near-interface Si dangling bond (three N neighbours) with an extra O, Si3N4 on polar-face Al0.25Ga0.75N, depth 1.0 Å in a-Si3N4 from interface 2 with the N face (000-1) of Al0.25Ga0.75N | TASK (remark: one site in one model; shallow levels aren't counted; a lower structure may be missing; the passivant also bonds to other atoms; its rebonding leaves an atom further out short of a bond) | preferred charge state in the p-type limit (Fermi level at the Al0.25Ga0.75N VBM) 1 e | stable defect charge state at EF = EC of Al0.25Ga0.75N -1 e
V_N + 2H defect close to the Al2O3/Al0.25Ga0.75N(0001) interface, at a depth of 1.5 Å in Al0.25Ga0.75N, measured from interface 1 between its Ga face (0001) and Al2O3 | HISS (remark: one site in one model; shallow levels aren't counted; the passivant doesn't stay bonded at the defect; the defect moves or rebonds away from this site; its depth differs with its charge) | preferred charge state in the p-type limit (Fermi level at the Al0.25Ga0.75N VBM) 5 e | stable defect charge state at EF = EC of Al0.25Ga0.75N -1 e